First-principles data

Q: What does hybrid DFT (HSE06) give for CuBiO$_2$ (C2/m, no. 12) (remark: doubtful: two programs disagree under PBEsol)?
A: The mean bond length at the Cu site for 2-fold coordination is 1.819 Å.

Task: estimate the rVV10 result for H2P2ZrO6 (P-3m1).
Answer: enthalpy of formation -2.22 eV atom⁻¹